the reaction C2H2* → CHC* + H* on Mo(110) precovered with 10.7 O per nm² (1.12 nm² cell) was studied in harmonic transition-state theory on r2SCAN+rVV10//rev-vdW-DF2 (remark: the same calculation in rev-vdW-DF2 missed its lab check on clean surfaces' barriers; the layer rearranges into a lower form than its reference; the layer has a lower arrangement that the search missed; the layer rearranges into a higher form than its reference, and a lower one may exist), where its log10 kb (s⁻¹ per site, unit coverages) at 300 °C equals 4.9.
the splitting of adsorbed CH₃OH into adsorbed CH₂OH and one hydrogen adatom on the silicon-terminated (101̄1) plane of hexagonal MoSi₂ was studied in harmonic transition-state theory on rev-vdW-DF2 (remark: this method missed its lab check on barriers; the surface itself rearranges), where its log10 kb (s⁻¹ per site, unit coverages) at 300 °C equals -0.5.
the reaction SiH2F2* → SiH2F* + F* on Ir(211) was studied in harmonic transition-state theory on RPBE//rev-vdW-DF2 (remark: a pose with a barely broken bond is lower; it probably has a faster way to split), where its log10 kb (s⁻¹ per site, unit coverages) at 300 °C equals 6.0.
the reaction TiBr4* + AlH3* → AlH3Br* + TiBr3* on Al-terminated γ-TiAl(110) was studied in harmonic transition-state theory on RPBE//rev-vdW-DF2 (remark: a bond is so stretched that an adsorbate may be little more than its pieces; may include the slab's own magnetism; a lower path, on which other bonds change too, may exist), where its log10 kb (s⁻¹ per site, unit coverages) at 300 °C equals 0.4.
Within harmonic transition-state theory on RPBE//rev-vdW-DF2, the reaction SiH4* + Cl* → SiH3* + HCl* on Rh(111) precovered with 4.0 Cl per nm² (1.01 nm² cell) (remark: an adsorbed state may be short-lived; the saddle has no imaginary mode on a rigid slab; a lower path, on which other bonds change too, may exist; DFT didn't follow the whole path) is found to have a log10 kb (s⁻¹ per site, unit coverages) at 300 °C of 5.7.
Within harmonic transition-state theory on RPBE//rev-vdW-DF2, surface decomposition of SiCl₃F* to SiCl₂F* + Cl* on the Si termination of TiSi₂(111) in the C54 phase is found to have a log10 kb (s⁻¹ per site, unit coverages) at 300 °C of 2.6 and a log10 of the reaction probability per incident gas molecule at 300 °C of -13.9.
*RuH₂(PF₃)₄ + *H → *RuH(PF₃)₄ + *H₂ on Ru(0001) was studied in harmonic transition-state theory on optB88-vdW//rev-vdW-DF2 (remark: the same calculation in rev-vdW-DF2 missed its lab check on barriers; a bond is so stretched that an adsorbate may be little more than its pieces; only an estimate, as no saddle converged), where its log10 kb (s⁻¹ per site, unit coverages) at 300 °C equals 4.5.
Within harmonic transition-state theory on RPBE//rev-vdW-DF2, *Al(CH₃)₃Cl + *Ti(CH₃)Cl₂ → *Ti(CH₃)₂Cl₂ + *Al(CH₃)₂Cl on Al-terminated Al₃Ti(110) (remark: an adsorbate has partly split; the saddle is only one stage's, and another may be higher; DFT didn't follow the whole path) is found to have a log10 kb (s⁻¹ per site, unit coverages) at 300 °C of 7.8.
CH₂(ads) → CH(ads) + H(ads) on Si-terminated TaSi₂(101̄2) was studied in harmonic transition-state theory on r2SCAN+rVV10//rev-vdW-DF2 (remark: the same calculation in rev-vdW-DF2 missed its lab check on barriers), where its log10 kb (s⁻¹ per site, unit coverages) at 300 °C equals 6.3.
the dissociation of adsorbed WOBr₃ into adsorbed WOBr₂ and Br on W(110) was studied in harmonic transition-state theory on r2SCAN+rVV10//rev-vdW-DF2 (remark: the same calculation in rev-vdW-DF2 missed its lab check on barriers; the barrier may be too low, as DFT didn't follow the whole path; the path may not begin at the reactant's pose; DFT didn't follow the whole path), where its log10 kb (s⁻¹ per site, unit coverages) at 300 °C equals 7.6.
Within harmonic transition-state theory on r2SCAN+rVV10//rev-vdW-DF2, the reaction Al(acac)I2* → AlI2* + acac* on Al-terminated θ-CuAl2(001) (acac: acetylacetonate) (remark: the same calculation in rev-vdW-DF2 missed its lab check on barriers; the surface itself rearranges; DFT didn't follow the whole path) is found to have a log10 kb (s⁻¹ per site, unit coverages) at 300 °C of 5.6.
Ru(CH₃C(CH₂)CH₃)Cl₃(ad) → RuCl₃(ad) + CH₃C(CH₂)CH₃(ad) on RuAl(100) (Al-terminated) was studied in harmonic transition-state theory on rev-vdW-DF2 (remark: this method missed its lab check on barriers; a bond is so stretched that an adsorbate may be little more than its pieces; only an estimate, as no saddle converged), where its log10 kb (s⁻¹ per site, unit coverages) at 300 °C equals 9.7.